Simulation summary

formula, space group, system, functional, remark, result
ordered InP0.25As0.5Sb0.25, Pm, -, GGA-PBEsol, -, energy of formation -0.14 eV/atom
KInTe2, I4/mcm, -, GGA-PBE, -, energy of formation -0.73 eV/atom
Ge7Si, R3m, "neutral Ge vacancy (site 3 of 7), 32-atom cell, Ge-rich", GGA-PBEsol, doubtful, defect formation energy 2.12 eV
CdZnSSe, P3m1, "(11-20) surface, 6.1 Å film", GGA-PBE, -, ionization energy 5.93 eV
Ga2InO6Sc, P-3m1, -, r2SCAN+rVV10, -, calculated widest gap near the Fermi level 2.825 eV; calculated gap between filled and empty levels 2.825 eV
rutile vanadium dioxide (100), -, 4.5 Å film, GGA-PBE, -, density of states within about 0.2 eV of the Fermi level 0.379 states/eV per atom; spin polarisation near the Fermi level 99.85 %; largest spin moment on one atom 1.033 μB
ordered TiSi0.5Ge0.5 (11-20), P-6m2, 7.0 Å film, GGA-PBEsol, -, work function 3.47 eV
As5In6P, Pm, -, r²SCAN, -, lattice constant a 7.437 Å; lattice constant b 4.298 Å; lattice constant c 10.52 Å; density 5.406 g/cm³; mean distance to the nearest neighbour 2.616 Å; β of the conventional cell 90.05 °